Simulation summary

According to r²SCAN+rVV10, lithium beryllium fluoride (LiBeF3) (space group R-3) has a mass per unit volume of 1.47 g/cm³, a formation energy with respect to competing phases of 68 meV per atom and a cohesive energy of the solid of 4.98 eV atom⁻¹. At the r²SCAN level, NaPtTl (space group F-43m) shows a mass per unit volume of 9.92 g/cm³, a cohesive energy of the solid of 3.12 eV atom⁻¹ and an electronic DOS g(E_F) of 0.381 per eV per atom. At the r²SCAN level, Pb2MgTeO6 (space group R-3) shows a mass per unit volume of 8.61 g/cm³, a formation energy with respect to competing phases of 2 meV per atom and a cohesive energy of the solid of 4.28 eV atom⁻¹. At the r²SCAN+rVV10 level, Ir2Te2IBr (space group Pmm2) shows a mass per unit volume of 8.69 g/cm³, a formation energy with respect to competing phases of 36 meV per atom, a cohesive energy of the solid of 4.12 eV atom⁻¹ and an electronic DOS g(E_F) of 0.09 per eV per atom. At the r²SCAN level, NaAgBi2S4 (space group P2/m) shows a mass per unit volume of 6.12 g/cm³, a formation energy with respect to competing phases of 10 meV per atom and a cohesive energy of the solid of 3.12 eV atom⁻¹. At the r²SCAN+rVV10 level, ZnTi(BO3)2 (space group R-3) shows a mass per unit volume of 4.25 g/cm³, a formation energy with respect to competing phases of 32 meV per atom and a cohesive energy of the solid of 6.29 eV atom⁻¹. At the r²SCAN level, NaCaAlH6 (space group F-43m) shows a mass per unit volume of 1.75 g/cm³ and a cohesive energy of the solid of 2.65 eV atom⁻¹. At the r²SCAN level, lanthanum yttrium ruthenium boride (LaYRu4B4) (space group F222) shows a mass per unit volume of 7.62 g/cm³, a formation energy with respect to competing phases of 11 meV per atom, a cohesive energy of the solid of 6.39 eV atom⁻¹ and an electronic DOS g(E_F) of 0.33 per eV per atom.